formula, system, functional, remark, result
reaction Ru(hfac)2(CO)2* + O* → Ru(hfac)(CO)2* + CF3C(O)2CHC(CF3)O* on Ru(0001) precovered with 5.0 O per nm², "1.59 nm² cell, hfac: hexafluoroacetylacetonate", harmonic transition-state theory on optB88-vdW//rev-vdW-DF2, "the same calculation in rev-vdW-DF2 missed its lab check on clean surfaces' barriers; only an estimate, as no saddle converged; may be too fast, as any rise to the separated fragments isn't counted", base-10 logarithm of the per-site forward rate constant in s⁻¹ at 200 °C and unit coverages -10.6; base-10 logarithm of the per-site forward rate constant in s⁻¹ at 300 °C and unit coverages -6.4; base-10 logarithm of the per-site forward rate constant in s⁻¹ at 400 °C and unit coverages -3.4
reaction SiCl* → Cl* + Si* on Si-terminated NiSi2(111) precovered with 15.6 Si per nm², surface cell area 1.15 nm², harmonic transition-state theory on r2SCAN+rVV10//rev-vdW-DF2, "the same calculation in rev-vdW-DF2 missed its lab check on clean surfaces' barriers; the surface itself rearranges; the barrier may be too high, as the path starts above the reactants' lowest state", "log10 of the rate constant of the forward reaction in s⁻¹ at 200 °C 2.7; log10 of the rate constant of the forward reaction in s⁻¹ at 300 °C 4.5; log10 of the rate constant of the forward reaction in s⁻¹ at 400 °C 5.7; log₁₀(k_−1/s⁻¹), reverse step, per site with θ = 1 for each reacting adsorbate, T = 300 °C 6.2"
the reaction Mo(C6H6)2* → Mo(C6H6)* + C6H6* on Mo(321) precovered with 6.6 CO per nm², 1.67 nm² cell, harmonic transition-state theory on rev-vdW-DF2, "this method missed its lab check on clean surfaces' barriers; a bond is so stretched that an adsorbate may be little more than its pieces; the saddle has no imaginary mode on a rigid slab; a lower path may have been missed; may be too fast, as any rise to the separated fragments isn't counted", log10 of the rate constant of the forward reaction in s⁻¹ at 200 °C 6.4; log10 of the rate constant of the forward reaction in s⁻¹ at 300 °C 7.5; log10 of the rate constant of the forward reaction in s⁻¹ at 400 °C 8.3
reaction Ti(N(CH3)2)2Cl2* + H* → Ti(N(CH3)2)2Cl* + HCl* on Si-terminated C54-TiSi2(111) precovered with 13.9 H per nm², surface cell area 1.36 nm², harmonic transition-state theory on rev-vdW-DF2, "this method missed its lab check on clean surfaces' barriers; the surface itself rearranges; the barrier may be too high, as the path starts above the reactants' lowest state; the layer rearranges into a higher form than its reference, and a lower one may exist; may include a further rebuilding of the surface; may be too fast, as any rise to the separated fragments isn't counted", base-10 logarithm of the per-site forward rate constant in s⁻¹ at 200 °C and unit coverages -10.4; base-10 logarithm of the per-site forward rate constant in s⁻¹ at 300 °C and unit coverages -6.3; base-10 logarithm of the per-site forward rate constant in s⁻¹ at 400 °C and unit coverages -3.3
surface reaction SiCl3CH3_ads → CH3_ads + SiCl3_ads over Co(0001), -, harmonic transition-state theory on r2SCAN+rVV10//rev-vdW-DF2, "the same calculation in rev-vdW-DF2 missed its lab check on barriers; the path may rise further; only an estimate, as no saddle converged; further bonds break past the saddle", "log10 of the rate constant of the forward reaction in s⁻¹ at 200 °C 1.3; log10 of the rate constant of the forward reaction in s⁻¹ at 300 °C 3.0; log10 of the rate constant of the forward reaction in s⁻¹ at 400 °C 4.2; log₁₀(k_−1/s⁻¹), reverse step, per site with θ = 1 for each reacting adsorbate, T = 300 °C -4.1; log10 of the reactive sticking probability at 300 °C -8.1"
reaction Rh(hfac)(CO)* → Rh(hfac)* + CO* on Rh(100), hfac: hexafluoroacetylacetonate, harmonic transition-state theory on r2SCAN+rVV10//rev-vdW-DF2, the same calculation in rev-vdW-DF2 missed its lab check on barriers, log10 of the rate constant of the forward reaction in s⁻¹ at 200 °C 8.4; log10 of the rate constant of the forward reaction in s⁻¹ at 300 °C 9.2; log10 of the rate constant of the forward reaction in s⁻¹ at 400 °C 9.7
reaction SiCl* + H* → HCl* + Si* on Si/Ti-terminated Ti5Si3(0001), -, harmonic transition-state theory on optB88-vdW//rev-vdW-DF2, "the same calculation in rev-vdW-DF2 missed its lab check on barriers; the program warned about an electronic state; only an estimate, as no saddle converged", "base-10 logarithm of the per-site forward rate constant in s⁻¹ at 200 °C and unit coverages -11.2; base-10 logarithm of the per-site forward rate constant in s⁻¹ at 300 °C and unit coverages -7.0; base-10 logarithm of the per-site forward rate constant in s⁻¹ at 400 °C and unit coverages -4.0; log₁₀(k_−1/s⁻¹), reverse step, per site with θ = 1 for each reacting adsorbate, T = 300 °C 11.7"
the reaction Si2Cl6* → 2 SiCl3* on Si-terminated Mo3Si(110) precovered with 3.0 CO per nm², 1.35 nm² cell, harmonic transition-state theory on RPBE//rev-vdW-DF2, "DFT didn't follow the whole path; may be too fast, as any rise to the separated fragments isn't counted; the reactant is unbound in this method, so this means little", log10 of the rate constant of the forward reaction in s⁻¹ at 200 °C -3.3; log10 of the rate constant of the forward reaction in s⁻¹ at 300 °C -0.6; log10 of the rate constant of the forward reaction in s⁻¹ at 400 °C 1.4
dissociation of adsorbed Al(iPr-amd)(CH3) into adsorbed Al(CH3) and adsorbed iPr-amd on Al-terminated Ni2Al3(10-11), "iPr-amd: N,N'-diisopropylacetamidinate", harmonic transition-state theory on rev-vdW-DF2, this method missed its lab check on barriers; DFT didn't follow the whole path, "log10 of the rate constant of the forward reaction in s⁻¹ at 200 °C -1.1; log10 of the rate constant of the forward reaction in s⁻¹ at 300 °C 1.3; log10 of the rate constant of the forward reaction in s⁻¹ at 400 °C 3.0; log₁₀(k_−1/s⁻¹), reverse step, per site with θ = 1 for each reacting adsorbate, T = 300 °C -1.3"
"Hf(NH)Cl(a) → HfCl(a) + NH(a), HfN(100), Hf/N termination", -, harmonic transition-state theory on rev-vdW-DF2, this method missed its lab check on barriers, "log10 of the rate constant of the forward reaction in s⁻¹ at 200 °C -14.9; log10 of the rate constant of the forward reaction in s⁻¹ at 300 °C -10.2; log10 of the rate constant of the forward reaction in s⁻¹ at 400 °C -6.8; log₁₀(k_−1/s⁻¹), reverse step, per site with θ = 1 for each reacting adsorbate, T = 300 °C 10.7"
"AlH(CH3)2* → AlH(CH3)* + CH3* on the (110) face of RhAl, Al/Rh-terminated, with 3.0 PF3 nm⁻² preadsorbed", surface cell area 1.01 nm², harmonic transition-state theory on RPBE//rev-vdW-DF2, "the layer rearranges into a higher form than its reference, and a lower one may exist", log10 of the rate constant of the forward reaction in s⁻¹ at 200 °C 7.7; log10 of the rate constant of the forward reaction in s⁻¹ at 300 °C 8.5; log10 of the rate constant of the forward reaction in s⁻¹ at 400 °C 9.2; decadic logarithm of the reactive sticking coefficient at 300 °C in the absence of blocking by the layer -0.9
the reaction Al(Me-amd)(CH3)* → Al(Me-amd)* + CH3* on Al/Cu-terminated η2-CuAl(001) (axes b < c < a), "Me-amd: N,N'-dimethylacetamidinate", harmonic transition-state theory on rev-vdW-DF2, this method missed its lab check on barriers, "log10 of the rate constant of the forward reaction in s⁻¹ at 200 °C -2.8; log10 of the rate constant of the forward reaction in s⁻¹ at 300 °C 0.5; log10 of the rate constant of the forward reaction in s⁻¹ at 400 °C 2.8; log₁₀(k_−1/s⁻¹), reverse step, per site with θ = 1 for each reacting adsorbate, T = 300 °C 6.7"
the reaction AlH2Cl* → AlHCl* + H* on Al/Cu-terminated θ-CuAl2(101), -, harmonic transition-state theory on RPBE//rev-vdW-DF2, -, "log10 of the rate constant of the forward reaction in s⁻¹ at 200 °C 11.3; log10 of the rate constant of the forward reaction in s⁻¹ at 300 °C 11.6; log10 of the rate constant of the forward reaction in s⁻¹ at 400 °C 11.8; log₁₀(k_−1/s⁻¹), reverse step, per site with θ = 1 for each reacting adsorbate, T = 300 °C 9.5; log10 of the reactive sticking probability at 300 °C 0.0"
"Al–(Me-amd) bond cleavage in Al(Me-amd)(C2H5)2* on Al-terminated NiAl(100), giving Al(C2H5)2* + Me-amd*", "Me-amd: N,N'-dimethylacetamidinate", harmonic transition-state theory on optB88-vdW//rev-vdW-DF2, the same calculation in rev-vdW-DF2 missed its lab check on barriers; a bond is so stretched that an adsorbate may be little more than its pieces, log10 of the rate constant of the forward reaction in s⁻¹ at 200 °C 5.5; log10 of the rate constant of the forward reaction in s⁻¹ at 300 °C 6.9; log10 of the rate constant of the forward reaction in s⁻¹ at 400 °C 7.9
reaction Ir(hfac)(CO)2* → Ir(CO)2* + hfac* on Ir(211) precovered with 5.5 CH3 per nm², "1.82 nm² cell, hfac: hexafluoroacetylacetonate", harmonic transition-state theory on optB88-vdW//rev-vdW-DF2, "the same calculation in rev-vdW-DF2 missed its lab check on clean surfaces' barriers; may be too fast, as any rise to the separated fragments isn't counted", log10 of the rate constant of the forward reaction in s⁻¹ at 200 °C 8.2; log10 of the rate constant of the forward reaction in s⁻¹ at 300 °C 9.1; log10 of the rate constant of the forward reaction in s⁻¹ at 400 °C 9.7; decadic logarithm of the reactive sticking coefficient at 300 °C in the absence of blocking by the layer 0.0
reaction cyclo[C(CHCH2)CHCHCHCH]* → cyclo[C(CCH2)CHCHCHCH]* + H* on Ru/Si-terminated CsCl-type RuSi(110) precovered with 14.4 Si per nm², surface cell area 0.97 nm², harmonic transition-state theory on optB88-vdW//rev-vdW-DF2, "the same calculation in rev-vdW-DF2 missed its lab check on clean surfaces' barriers; the surface itself rearranges; the layer rearranges into a higher form than its reference, and a lower one may exist; the barrier may be too high, as the path starts above the reactants' lowest state", log10 of the rate constant of the forward reaction in s⁻¹ at 200 °C -3.2; log10 of the rate constant of the forward reaction in s⁻¹ at 300 °C -0.3; log10 of the rate constant of the forward reaction in s⁻¹ at 400 °C 1.8
SiH3CH3(a) → SiH2CH3(a) + H(a) on Si-terminated CoSi2(111) predosed to a coverage of 9.9 Cl atoms/nm², surface cell area 1.12 nm², harmonic transition-state theory on optB88-vdW//rev-vdW-DF2, "the same calculation in rev-vdW-DF2 missed its lab check on clean surfaces' barriers; the surface itself rearranges; the layer has a lower arrangement that the search missed; the layer rearranges into a higher form than its reference, and a lower one may exist; may include a further rebuilding of the surface", log10 of the rate constant of the forward reaction in s⁻¹ at 200 °C -15.3; log10 of the rate constant of the forward reaction in s⁻¹ at 300 °C -10.8; log10 of the rate constant of the forward reaction in s⁻¹ at 400 °C -7.5
dissociation of CH3C(CH3)CH3* into CH3C(CH2)CH3* and H* on the Si-terminated (112) surface of tetragonal WSi2 precovered with 14.5 Si/nm², surface cell area 1.24 nm², harmonic transition-state theory on rev-vdW-DF2, this method missed its lab check on clean surfaces' barriers; the surface itself rearranges; the layer rearranges into a lower form than its reference; an adsorbed state may be short-lived; the search may have missed a lower arrangement of the layer, log10 of the rate constant of the forward reaction in s⁻¹ at 200 °C -4.0; log10 of the rate constant of the forward reaction in s⁻¹ at 300 °C -1.0; log10 of the rate constant of the forward reaction in s⁻¹ at 400 °C 1.1
reaction MoCp2* + H* → Mo(Cp)* + CpH* on Si-terminated Mo5Si3(110), -, harmonic transition-state theory on RPBE//rev-vdW-DF2, "the saddle is only one stage's, and another may be higher; the barrier may be far too high, as the path may not begin at the reactant's lowest pose; DFT didn't follow the whole path; the saddle is mainly another motion than the bond's breaking", "base-10 logarithm of the per-site forward rate constant in s⁻¹ at 200 °C and unit coverages -10.4; base-10 logarithm of the per-site forward rate constant in s⁻¹ at 300 °C and unit coverages -6.4; base-10 logarithm of the per-site forward rate constant in s⁻¹ at 400 °C and unit coverages -3.6; log₁₀(k_−1/s⁻¹), reverse step, per site with θ = 1 for each reacting adsorbate, T = 300 °C -12.7"
"SiCl2OC(CH3)(CHC(CH3)(O))(a) → SiClOC(CH3)(CHC(CH3)(O))(a) + Cl(a) over ScSi(010) (Sc/Si-terminated, axes c < a < b)", -, harmonic transition-state theory on RPBE//rev-vdW-DF2, -, "log10 of the rate constant of the forward reaction in s⁻¹ at 200 °C 12.2; log10 of the rate constant of the forward reaction in s⁻¹ at 300 °C 12.3; log10 of the rate constant of the forward reaction in s⁻¹ at 400 °C 12.4; log₁₀(k_−1/s⁻¹), reverse step, per site with θ = 1 for each reacting adsorbate, T = 300 °C 2.7"
reaction Al(CH3)2Cl* → Al(CH3)Cl* + CH3* on Al/Sc-terminated Al3Sc(111) precovered with 2.5 (MeCp) per nm², surface cell area 2.03 nm², harmonic transition-state theory on RPBE//rev-vdW-DF2, "the surface itself rearranges; the layer rearranges into a higher form than its reference, and a lower one may exist; may include a further rebuilding of the surface; may be too fast, as any rise to the separated fragments isn't counted; the reactant is unbound in this method, so this means little", log10 of the rate constant of the forward reaction in s⁻¹ at 200 °C 6.0; log10 of the rate constant of the forward reaction in s⁻¹ at 300 °C 7.1; log10 of the rate constant of the forward reaction in s⁻¹ at 400 °C 7.9
"Si3H8* → SiH3SiH2* + SiH3* on the (100) face of CoSi, Co/Si-terminated, with 4.3 PF3 nm⁻² preadsorbed", surface cell area 1.17 nm², harmonic transition-state theory on r2SCAN+rVV10//rev-vdW-DF2, "the same calculation in rev-vdW-DF2 missed its lab check on clean surfaces' barriers; only an estimate, as no saddle converged; the slab's lower magnetic state isn't used", "log10 of the rate constant of the forward reaction in s⁻¹ at 200 °C -2.1; log10 of the rate constant of the forward reaction in s⁻¹ at 300 °C 0.5; log10 of the rate constant of the forward reaction in s⁻¹ at 400 °C 2.3; log₁₀(k_−1/s⁻¹), reverse step, per site with θ = 1 for each reacting adsorbate, T = 300 °C -6.2; decadic logarithm of the reactive sticking coefficient at 300 °C in the absence of blocking by the layer -5.6"
reaction TiBr4* → TiBr3* + Br* on Al-terminated γ-TiAl(110) precovered with 8.8 H per nm², surface cell area 1.37 nm², harmonic transition-state theory on RPBE//rev-vdW-DF2, "may be too fast, as any rise to the separated fragments isn't counted", log10 of the rate constant of the forward reaction in s⁻¹ at 200 °C 9.7; log10 of the rate constant of the forward reaction in s⁻¹ at 300 °C 10.3; log10 of the rate constant of the forward reaction in s⁻¹ at 400 °C 10.7; decadic logarithm of the reactive sticking coefficient at 300 °C in the absence of blocking by the layer 0.0
reaction MoH2Cp2* → MoH2(cyclo[CCHCHCHCH])(Cp)* + H* on Si-terminated tetragonal MoSi2(112) precovered with 6.1 Cl per nm², surface cell area 1.65 nm², harmonic transition-state theory on RPBE//rev-vdW-DF2, "the surface itself rearranges; includes a transfer of charge that depends on the cell, and is probably overstated; the layer rearranges into a higher form than its reference, and a lower one may exist; the search may have missed a lower arrangement of the layer; may include a further rebuilding of the surface; may be too fast, as any rise to the separated fragments isn't counted", log10 of the rate constant of the forward reaction in s⁻¹ at 200 °C -29.0; log10 of the rate constant of the forward reaction in s⁻¹ at 300 °C -21.8; log10 of the rate constant of the forward reaction in s⁻¹ at 400 °C -16.8